DFT results

When Sc2NiIr5B2 (P4/mbm) (no spin) is calculated with r²SCAN, the density is 14.41 g/cm³, the cohesive energy is 6.81 eV/atom and the states at Fermi level is 0.575 per eV per atom.
When Cu6InGe (Pmm2) is calculated with PBEsol, the density is 9.14 g/cm³, the energy above competing phases is 20 meV/atom and the states at Fermi level is 0.30 per eV per atom.
When Ba2AgScO4 (P4/mmm) is calculated with r²SCAN, the volume is 17.9 Å³/atom.
When Na2MgTe2 (Ibam) is calculated with HSE06, the calculated least direct gap is 2.90 eV and the calculated band gap with spin-orbit coupling is 2.68 eV.